Computed values

[PET-OMAD-S (machine-learned potential)] gamma''-NbNi₃ (I4/mmm): shear modulus (Hill average) = 98.62 GPa, Young's modulus (Hill average) = 256.1 GPa, elastic constant C11 = 305.7 GPa, elastic constant C12 = 176.5 GPa, elastic constant C13 = 155.7 GPa, elastic constant C33 = 315.9 GPa
[PBEsol] TiAgAl₂ (P4/mmm): density = 5.495 g/cm³, mean distance to the nearest neighbour = 2.792 Å, lattice constant a = 2.870 Å, lattice constant c = 7.692 Å, mean distance from the Ag site to its 12 nearest neighbours = 2.825 Å
[PBEsol] zinc-blende GaP (F-43m), at 1 GPa: lattice constant a = 5.417 Å, density = 4.207 g/cm³, mean distance to the nearest neighbour = 2.346 Å, shortest distance from Ga to its first shell of neighbours = 2.346 Å, longest distance from Ga to its first shell of neighbours = 2.346 Å, change in volume = -1.132 % [experiment: GaP (zincblende, F-43m) at ambient pressure: a = 5.451 Å (300 K), density = 4.13 g/cm³ (300 K)]
[PET-OMAD-S (machine-learned potential)] TiMo (Pm3̄m): shear modulus (Hill average) = 17.51 GPa, Young's modulus (Hill average) = 50.69 GPa, elastic constant C11 = 211.4 GPa, elastic constant C12 = 135.7 GPa, elastic constant C44 = 9.84 GPa, Poisson's ratio (Hill average) = 0.448